DFT results

NaBa2Ta3O9 (P-3m1, No. 164), S atom occupying an O lattice site (S_O) (4-fold site), 1 in 18 | DFT-PBEsol | density of states within about 0.4 eV of the Fermi level: 0.205 states/eV per atom
TaNbWMo (F-43m, No. 216) | TPSS | density of states within about 0.4 eV of the Fermi level: 0.742 states/eV per atom
Nb4WSi3(1 0 1) (I4/mcm, No. 140), 9.0 Å film | DFT-PBEsol | density of states within about 0.2 eV of the Fermi level: 0.552 states/eV per atom
In3Al2GaP6 (Cm, No. 8) | vdW-DF-C09 (remark: doubtful: it includes the strain energy of another functional's geometry) | formation energy: -0.33 eV/atom
Co2Pt2Ni7 (C2/m, No. 12) | EAM (force field) | lowest optical phonon at the zone centre (negative if imaginary): 76.37 cm⁻¹
SbAsTe3 (C2/m, No. 12), 2D form, 2 layers | r2SCAN+D3(BJ) | cleavage energy: 0.42 J/m2
bcc V, substitutional Ag impurity (Ag_V), 1 in 54 | DFT-r2SCAN | lattice constant a: 2.988 Å | mean distance from the doped site to its 8 nearest neighbours: 2.715 Å | change in volume per atom: 0.628 %
Sc3InS6 (R3), As substituting for S (site 2 of 2), 1 in 24 | DFT-HSE06 | lattice constant a: 6.507 Å | lattice constant c: 17.58 Å | mean distance from the doped site to its 4 nearest neighbours: 2.713 Å | change in volume per atom: 0.831 %
CrFe2Al (P4/mmm, No. 123), Ti atom occupying a Cr lattice site (Ti_Cr), 1 in 8 | MS-B86bl (remark: doubtful: the cells may be in different spin or electronic states, so their differences needn't come from the stated change) | density of states within about 0.4 eV of the Fermi level: 0.557 states/eV per atom | spin polarisation near the Fermi level: 37.48 % | net spin moment of the cell: 3.025 μB | largest spin moment on one atom: 1.634 μB
HgSe (Cm) | DFT-r2SCAN | lattice constant a: 7.581 Å | lattice constant b: 4.380 Å | lattice constant c: 11.04 Å | density: 7.810 g/cm³ | mean distance to the nearest neighbour: 2.681 Å | mean distance from Se to its 4 nearest neighbours: 2.683 Å; vs expt.: HgSe (tiemannite, F-43m): density = 8.24 g/cm³ (calculated from X-ray cell)
Zr4Nb2C3N3 (C2/m, No. 12) | DFT-r2SCAN | lattice constant a: 5.638 Å | lattice constant b: 9.693 Å | lattice constant c: 5.623 Å
AgBiW2O8 (C2/m, No. 12), neutral O self-interstitial (O_i), 24-atom cell, from the pure elements | DFT-PBEsol | formation energy: 1.19 eV
TiIr6Rh (Fm-3m, No. 225), Au atom occupying a Rh lattice site (Au_Rh), 1 in 4 | DFT-PBEsol | substitution energy: 1.65 eV
HfCuZn (P-62m), (10-10) surface, 17.5 Å film | DFT-r2SCAN | surface energy: 2.35 J/m2
Mg5La2Y (I4/mmm, No. 139) | PET-MAD-S 1.6 (machine-learned potential) | bulk modulus: 31 GPa
MgRuAs (Pnma, No. 62), neutral O at an interstitial site (O_i), 24-atom cell | r2SCAN-L | density of states within about 0.4 eV of the Fermi level: 0.424 states/eV per atom